Calculated properties

HSE06 on r2SCAN+rVV10 geometries predicts that an R-stacked bilayer of trigonal prismatic WSe2 with the top-layer anions directly above the bottom-layer metal atoms (biaxially strained by -4%, stacking written from the bottom layer up, anion sites capitalized) (remark: not checked against measurements) has an EVB(K) − E_(VB−1)(K) of 38 meV and an atom-averaged electrostatic potential of the upper layer minus that of the lower layer of -30.0 mV.